Simulation summary

We ran LAK on the scandium indium nitride ScIn$_2$N$_3$ in P3m1 (+2% (0001) biaxial strain, out-of-plane dimension fixed) and found that its calculated E$_{gap}$ is 1.16 eV.
We ran SevenNet-0 (machine-learned potential) on WVCN in Amm2 and found that its min. optical phonon freq. at Γ (imag. as negative) is -64.69 cm⁻¹.